product complex of the gas-phase reaction Ti(N(CH3)2)4 + SiH3NHSiH3 → Ti(N(SiH3)2)(N(CH3)2)3 + HN(CH3)2, singlet; second reactant: a molecular model of an imide bridge; surface modeled: silicon nitride
functional: ωB97X-D3(BJ)
scissile Ti–N bond distance: 2.42 angstrom
Ti–N Mayer BO (bond cleaved in the reaction): 0.31
scissile H–N bond distance: 3.02 angstrom
H–N Mayer BO (bond cleaved in the reaction): 0.00
Ti-N bond distance (bond that forms during the reaction): 1.98 angstrom
Ti-N Mayer bond order (bond formed by the reaction): 0.82

the transition state of the gas-phase silylation Ti(N(CH3)2)4 + SiH2Cl2 → Ti(N(CH3)2)3(SiHCl2) + HN(CH3)2, singlet path, step 1 of 2
functional: ωB97X-D3(BJ)
scissile Ti–N bond distance: 2.04 angstrom
Ti–N Mayer BO (bond cleaved in the reaction): 0.61
scissile H–Si bond distance: 1.85 angstrom
H–Si Mayer BO (bond cleaved in the reaction): 0.78
Ti-Si bond distance (bond that forms during the reaction): 4.22 angstrom
Ti-Si Mayer bond order (bond formed by the reaction): 0.02